Simulation summary

Formula & Symmetry & System & Method & Remark & Result \\
\hline
one V atom on free-standing monolayer 1H-WSe2 with two neighbouring Se vacancies in the upper face & - & - & rev-vdW-DF2 on r²SCAN+rVV10 geometries & not checked against measurements & penetration barrier from above, relative to the landing site 2.64 eV; E$_{a}$ for penetration of the sheet from below, from the landing site 0.20 eV \\
fivefold-coordinated site on GaF$_{3}$(01-12) & - & reaction Ga* + 3 F* + 2 HBr(g) → Ga vacancy + GaFBr2(g) + 2 HF(g) at a top Ga atom (originally bonded to 5 F), 2.01 nm² cell & rev-vdW-DF2//r²SCAN+rVV10 & r2SCAN+rVV10 missed its lab check on which materials etch & overall reaction energy per atom removed 2.67 eV \\
Tc–Re pair (neutral atoms, isolated) & - & lowest electronic state found, the interaction energy over the bare nuclei's repulsion & scalar-relativistic r²SCAN & not checked against measurements & screening function χ at an internuclear separation of 0.8 Å 0.0110; screening function χ at an internuclear separation of 0.9 Å 0.00728; screening function χ at an internuclear separation of 1 Å 0.00478 \\
scandium trialuminide & Pm-3m & randomly distributed F interstitials, 12.0 per 100 lattice sites & PBEsol & the interstitials may not be on their most stable site; not fully relaxed & density 3.04 g/cc; (V − V$_{perfect}$)/V$_{perfect}$ at equal number of lattice sites (uncertainty ≥ 0.5 pp) 9.0 % \\
bare (1-102) surface of α-Al$_{2}$O$_{3}$ & - & etch step *OH + *OH → *O + H2O(g) (H2O forming from OH and a neighbouring OH; once the site has reacted with 2 HF), 1.22 nm² cell & transition-state theory on r²SCAN+rVV10 & not checked against measurements; the initial surface may have a lower form; the products lie above the transition state & log10(k/s⁻¹) for barrier crossing at 25 °C -13.0; log10(k/s⁻¹) for barrier crossing at 250 °C -1.6; log10(k/s⁻¹) for barrier crossing at 600 °C 4.6 \\
clean (100)-oriented TiN surface & - & O atom (bonded to C and Si, and to Ti of the surface; O-C 1.42 Å, O-Si 1.71 Å, O-surface Ti 2.27 Å) of intact adsorbed Si(nPr)(OMe)3, coverage 0.56 per nm² & r²SCAN on r²SCAN+rVV10 geometries & - & Bader charge on O in the ground state -1.39 e \\
subsurface interstitial O in stepped Ir(211) & - & the most weakly bound atom of an adsorbed layer of 5.5 O atoms/nm² (4 per cell), with the others left on the surface, most stable site up to 2.15 Å deep & rev-vdW-DF2 & - & maximum host-atom displacement induced by all O atoms in the cell 0.66 angstrom; elastic energy stored in the cell's host lattice by all its oxygen atoms 3.09 eV \\
Au on Si's site near the interface of pseudomorphic Si0.75Ge0.25 on Si(001) & - & 2.0 Å into the Si from interface 1, at a site bonded to 4 Si & HSE06 & one site in one model & Franck–Condon (vertical) charge transition level, +1 → 0, above the Si$_{0.75}$Ge$_{0.25}$ valence band edge 0.15 eV; structural relaxation energy after vertical charging, q = +1 to q = 0 0.10 eV; Franck–Condon (vertical) charge transition level, 0 → +1, above the Si$_{0.75}$Ge$_{0.25}$ valence band edge -0.04 eV; structural relaxation energy after vertical charging, q = 0 to q = +1 0.09 eV; mass-weighted atomic displacement on charge capture or emission, ΔQ (+1/0) 2.0 amu^½ Å \\